crystal  symmetry  system  functional  remark  result
Ge dangling bond backed by two Si and one Ge near the interface of SiO2 on relaxed Si0.25Ge0.75(001)  -  0.9 Å into the Si0.25Ge0.75 from interface 1, total charge 0, reaction: Ge• + HF → Ge-F + H  r2SCAN+rVV10  one path at one site in one model; the released atom ends up bonded, not free; an end point may not be fully relaxed; the products have a lower arrangement; not checked against measurements  reverse activation energy 0.93 eV; energy of reaction (final minus initial state) 0.24 eV
HfZrO4  Pc  Al on Zr's site next to Ti on Hf's site, polar orthorhombic phase, Hf and Zr in alternate (001) planes, charge -2, spin 1/2, about C1 symmetry, nucleus: Al with 6 O at 1.91 to 2.12 Å, part of the defect, 4.11 Å from the atom with the most spin  HSE06  the isotropic part lacks core polarization  ²⁷Al Fermi contact coupling A_iso 0.27 MHz; b(²⁷Al) = (A∥ − A_iso)/2 0.30 MHz
gaseous AlCl3(NH3)  -  name: amminetrichloroaluminium  binary-encounter-Bethe (BEB) theory on G0W0 levels//ωB97X-D3(BJ)  not checked against measurements  electron kinetic energy at the ionisation cross-section peak (E_peak) 68 eV
amorphous ZrO2 on amorphous Al2O3  -  Al atom (bonded to 3 O at 1.86 to 1.90 Å and 1 Zr at 3.03 Å; 1.7 Å from the defect's centre; 1.7 Å into the amorphous Al2O3 from the interface) at an O vacancy (charge -1; spin moment 1 μB; 0.1 Å into the amorphous Al2O3 from the interface) in a stack  PBEsol ΔSCF on HSE06 geometries  atoms' shifts narrowly missed their lab check; one small model of the interface; the mean of any spin-split line; the frozen core made Al's shifts 12% off in test molecules  Al 2p binding energy shift relative to the average inside the defect-free amorphous Al2O3 -1.33 eV
h-BN  P63/mmc  C on B's site next to a vacancy of B, at the measured lattice, charge 0, spin 1, about Cs symmetry, nucleus: B with 3 N at 1.39 to 1.47 Å, 3.95 Å from the atom with the most spin  DD-PBE0 on HSE06 geometries  not fully relaxed  a_iso(¹¹B) -6.55 MHz; axial part b of the boron-11 hyperfine tensor (where A∥ = a + 2b) 3.35 MHz; ¹¹B quadrupolar coupling constant CQ 3.40 MHz; N↑ − N↓ in the atom's Voronoi cell -0.002 electrons
reaction Ti(HN(CH3)2)(N(CH3)2)2Cp(NH)* → Ti(N(CH3)2)2Cp(NH)* + HN(CH3)2* on N/Ti-terminated TiN(100)  -  -  optB88-vdW//rev-vdW-DF2  the same calculation in rev-vdW-DF2 missed its lab check; only an estimate, as no saddle converged  activation energy from the adsorbed reactant 0.24 eV
the reaction Ir(acac)3* + O* → Ir(CH3C(O)CC(CH3)O)(acac)2* + OH* on Ir(211) precovered with 5.5 O per nm²  -  1.82 nm² cell, acac: acetylacetonate  rev-vdW-DF2  the layer rearranges into a higher form than its reference, and a lower one may exist; the search may have missed a lower arrangement of the layer  breaking C-H bond distance at the TS 1.44 angstrom; TS H···O distance (bond formation) 1.17 angstrom; absolute value of the transition-state imaginary frequency, frozen slab 1098 cm-1; net adsorbate charge at the transition state from Bader analysis -0.24 e; ZPE difference between transition state and initial state -0.15 eV
Si  -  (Se_Si–Pt_Si) defect complex, ground-state configuration in each charge state  DD-r2SCAN  the spin is unsure  (0/+1) level relative to the valence band maximum 0.71 eV; d(ET − EV)/dp, +1/0 level -3 meV/GPa; linear pressure coefficient of E_CBM − ε(+1/0) -14 meV/GPa